At the r2SCAN level, BaMgTe3 (P21/c, monoclinic) shows a total magnetic moment per atom of 0.0 Bohr magnetons per atom.